DFT results

bare Ir(111), surface Ir atom (bonded to 9 Ir, and to Ti of the adsorbate; 0.1 Å above the adsorbate-free surface's top heavy atom) beside intact adsorbed TiBr4, coverage 0.98 per nm² / PBEsol ΔSCF on r2SCAN+rVV10 geometries (remark: its lab check passed, but had no case like this) / core-level Ir 4f7/2 binding energy (from the Fermi level, calibrated to one measured line): 60.48 eV / core-level Ir 4f7/2 binding-energy shift (relative to the substrate's own line): -0.32 eV